When the intermediate in the aqueous cleavage of the Si-Cl bond of SiCl3-Cl by HF (3 further explicit waters, etchant at 1 mol/L, associative path; at this point: adduct) is calculated with B3LYP-D4/C-PCM, the Si–Cl(leaving group) distance is 2.112 Å, the Si-F bond length (entering group) is 1.712 Å and the bond angle between the newly attached and departing groups is 89 degrees. We ran PBEsol on rescaled r2SCAN geometries on a free-standing 1.43 nm thick (111) film of Au (space group Fm-3m) (6 atomic layers) (remark: not checked against measurements) and found that its formation energy per atom relative to the parent bulk crystal at 0 K is 0.148 eV per atom and its excess energy normalized by the nominal surface area at 0 K is 0.99 J/m2.